Simulation summary

Compound; Symmetry; System; Method; Remark; Result
reaction Ru(acac)2(CO)2* → Ru(acac)(CO)2* + acac* on Al-terminated RuAl(100) precovered with 4.3 C2H5 per nm²; -; 1.61 nm² cell, acac: acetylacetonate; RPBE//rev-vdW-DF2; "only an estimate, as no saddle converged; the reactant is unbound in this method, so this means little; the top lies below the separated reactants or products"; activation energy from the adsorbed reactant -1.28 eV
O-deficient Si-doped monoclinic Hf0.5Zr0.5O2 (P21/c), 6.25% of cations replaced by Si and 1.56% of O sites vacant without charge compensation; -; zero stress, one Hf15Zr15Si2O63 special quasirandom structure (SQS); r2SCAN; not checked against measurements; total energy relative to the ferroelectric orthorhombic phase (Pca21) -49.3 meV per formula unit
α-quartz SiO2; P3221; Cd on Si's site, charge +2, spin 2, about C2 symmetry, nucleus: O with 2 Si at 1.59 to 1.64 Å, 2.48 Å from the atom with the most spin, mean of 2 alike; r²SCAN on HSE06 geometries; "a lower, rearranged state exists; the ground state is unsure; in a test radical the isotropic part was over 25% off the all-electron value"; "isotropic hyperfine parameter a for ¹⁷O -1.54 MHz; electron–nuclear dipolar coupling constant T for ¹⁷O (A∥ = A_iso + 2T) -3.67 MHz"
aluminum nitride (AlN); -; antimony at the nitrogen position, charge +3, spin 3/2, about C3v symmetry, nucleus: Al with 3 N at 1.82 to 1.83 Å and 1 Sb at 2.55 Å, 2.55 Å from the atom with the most spin, mean of 3 alike; PBEsol on HSE06 geometries; the ground state is unsure; "e²qQ/h of ²⁷Al 20.7 MHz; Voronoi atomic spin population ρ 0.116 electrons"
ordered AlSb0.75As0.25; No. 215; potassium in an interstitial position, ordered compound, μi set to the pure elements; HSE06; "a lower state may be missing; not checked against measurements"; "formation energy (EF = Eg/2) 1.45 eV; favored charge state for the Fermi level at the gap center 1 e; defect formation energy at the valence band maximum (q = +1) 0.73 eV"
the aqueous oxidation of the Si-Si bond of SiH2(SiH3)-SiH3 (a cluster model of silicon) by H2O2; -; 2 further explicit waters, etchant at 1 mol/L, an alternative to the lowest path found, multistep oxidation; ωB97M-V/C-PCM//B3LYP-D4; "this method missed its lab check; a structure keeps a stray imaginary mode"; ΔG‡ at 25 °C (maximum rise in G from the reactants or any prior minimum) 129.2 kJ/mol
bare GaP(110); -; "etch step *PH2 + *PH → *P + PH3(g) (PH3 forming from PH2 and a neighbouring PH; once the site has reacted with 3 HCl), 1.25 nm² cell"; RPBE//r²SCAN+rVV10; "not checked against measurements; a better way to the gas may need less; the product's form varies between like surfaces"; desorption energy of the gas-phase product 0.03 eV
amorphous In-Ga oxide (In:Ga = 1:5); -; Ga atom (bonded to 4 O at 1.81 to 1.90 Å) (the higher in coupling of 2 such), defect-free, quenched sample 3; LAK on r²SCAN geometries; "such values missed their lab check; a learned potential made the glass; the sign means little, as η is near 1"; C_Q (e²qQ/h) of ⁷¹Ga -17.2 MHz
gaseous Mo(CH3CH(CH3)O)I3; -; -; ωB97M-V//ωB97X-D3(BJ); the singlet is spin-contaminated, so the true gap may be twice this; S–T gap (E_singlet − E_triplet) 32.8 kJ/mol
Ru-doped Σ9 (221)[1-10] symmetric tilt grain boundary in fcc Ir; -; substitutional solute on the Ir site, 4.51 atoms nm⁻²; LAK + Landauer transport; "the same calculation in r2SCAN missed its lab check on pure metals' clean boundaries; may not be converged"; "segregation-induced change in GB specific resistance 0.056 fΩ m²; specific resistance 0.730 fΩ m²; electron reflection coefficient R (mean) 58.4 %; area-normalised Landauer conductance, G/A 0.8000 ×10¹⁵ S/m²"
amorphous indium gallium zinc oxide with an atomic ratio of In:Ga:Zn = 5:1:6; -; "O atom (neighbours Ga at 2.07 Å (which has 4 O), In at 2.16 Å (4 O), In at 2.18 Å (5 O), Zn at 2.18 Å (5 O); 2.15 Å from the defect) at an O vacancy (charge 0; the missing O was bonded to 2 In and 1 Ga; nearest metals In at 1.6 Å, Ga at 1.7 Å, In at 2.4 Å, Zn at 3.3 Å and In at 3.6 Å), 1 eV broadening, energies calibrated against the measured ZnO peak"; r²SCAN with half a core hole; "not checked against measurements; a learned potential made the glass; it may ionize in a larger cell"; "σ_peak (O K-edge absorption, 1st of 5 peaks) 1.06 Mb; maximum cross-section σ_max of O K-edge absorption peak 2 of 5 0.95 Mb; O K-edge absorption cross section at the 3rd of 5 peaks 0.79 Mb; absolute height of the 4th of 5 oxygen K-edge XAS peaks 0.64 Mb; absolute height of the 5th of 5 oxygen K-edge XAS peaks 0.46 Mb"
reaction Ru(Me-amd)2(CO)2* → Ru(Me-amd)2(CO)* + CO* on Ru(0001) precovered with 7.5 O per nm²; -; 1.59 nm² cell, Me-amd: N,N'-dimethylacetamidinate; RPBE//rev-vdW-DF2; "the barrier may be far too high, as the path may not begin at the reactant's lowest pose; the reactant is unbound in this method, so this means little"; activation energy from the adsorbed reactant 0.76 eV